First-principles data

cristobalite-type BAsO4 [I-4], -2.4% biaxial strain in the (110) plane / PET-MAD-S 1.6 (machine-learned potential) (remark: without LO-TO splitting) / ω<sub>max</sub>(Γ): 969 cm^-1